Computed values

According to r2SCAN+rVV10, Sn7Ge24MoTe32 (#160) has a magnetization M of 0.06 Bohr magnetons per atom.

According to r2SCAN+rVV10, PaOI3 (#62) has a magnetization M of 0.00 Bohr magnetons per atom.

According to r2SCAN+rVV10, Cs2SH2Se (#83) has a magnetization M of 0.00 Bohr magnetons per atom.

At the DFT-r2SCAN level, Sc23GeSe24S24 (P1) shows a magnetization M of 0.00 Bohr magnetons per atom.

At the DFT-r2SCAN level, W4K4O13 (#63) shows a magnetization M of 0.00 Bohr magnetons per atom.

According to r2SCANh, AlLaCaBaSe5 (#69) has a magnetization M of 0.00 Bohr magnetons per atom.

At the DFT-HSE06 level, Al5Ga3Zn4O16 (#155) shows a magnetization M of 0.00 Bohr magnetons per atom.

At the DFT-r2SCAN level, Ru4Ti3Ge (#229) shows a magnetization M of 0.00 Bohr magnetons per atom.

According to DFT-r2SCAN, AlAc3Se6 (#36) has a magnetization M of 0.00 Bohr magnetons per atom.

At the r2SCAN+rVV10 level, LiScS2 (Pmmn) shows a magnetization M of 0.00 Bohr magnetons per atom.

According to DFT-HSE06, Sn3Ba4O10 (#139) has a magnetization M of 0.00 Bohr magnetons per atom.

According to r2SCAN+rVV10, Ag2HgSnTe4 (Pmn21) has a magnetization M of 0.00 Bohr magnetons per atom.

According to DFT-HSE06, lithium iron(III) oxide (#62) has a magnetization M of 0.00 Bohr magnetons per atom.

At the DFT-r2SCAN level, Co3GeAs2 (#62) shows a magnetization M of 0.00 Bohr magnetons per atom.

At the DFT-PBEsol level, LiCo2Ni6Ga9As2 (P2/m) shows a magnetization M of 0.00 Bohr magnetons per atom.

At the DFT-r2SCAN level, Hf4Y2BaSe12 (#12) shows a magnetization M of 0.00 Bohr magnetons per atom.

At the DFT-r2SCAN level, Ca2AcPBr4 (P3m1) shows a magnetization M of 0.00 Bohr magnetons per atom.

At the DFT-r2SCAN level, Al3CuLa4O12 (#148) shows a magnetization M of 0.00 Bohr magnetons per atom.

According to DFT-r2SCAN, Cr2SnF7 (P2) (remark: the magnetic order is undecided) has a magnetization M of 0.62 Bohr magnetons per atom.

At the r2SCAN+rVV10 level, Mg4Ag3Ca3F17 (#26) shows a magnetization M of 0.00 Bohr magnetons per atom.

At the DFT-HSE06 level, ThCu3Gd11SrO24 (#1) (remark: the magnetic order is undecided) shows a magnetization M of 0.17 Bohr magnetons per atom.

According to DFT-r2SCAN, TcSi24O47 (#1) (remark: the magnetic order is undecided) has a magnetization M of 0.04 Bohr magnetons per atom.

According to DFT-r2SCAN, InPb3Te4 (#221) has a magnetization M of 0.00 Bohr magnetons per atom.

According to DFT-r2SCAN, CsHf8Ti16C16S12 (P-6m2) has a magnetization M of 0.00 Bohr magnetons per atom.

At the r2SCAN+rVV10 level, ZrZnK2Se3S (#8) shows a magnetization M of 0.00 Bohr magnetons per atom.

According to DFT-r2SCAN, NaLaO4 (#141) has a magnetization M of 0.00 Bohr magnetons per atom.

According to r2SCAN+rVV10, RhPt2RbSe6 (#162) has a magnetization M of 0.00 Bohr magnetons per atom.

According to DFT-HSE06, WCa2O5 (#14) has a magnetization M of 0.00 Bohr magnetons per atom.

At the r2SCAN+rVV10 level, TaCuRb2Te4 (#70) shows a magnetization M of 0.00 Bohr magnetons per atom.

According to DFT-r2SCAN, W3Sn2Cs2O12 (#198) has a magnetization M of 0.00 Bohr magnetons per atom.

At the DFT-r2SCAN level, ThHfCN (R3m) shows a magnetization M of 0.00 Bohr magnetons per atom.

At the DFT-r2SCAN level, Ru3B2 (P63/mmc) shows a magnetization M of 0.00 Bohr magnetons per atom.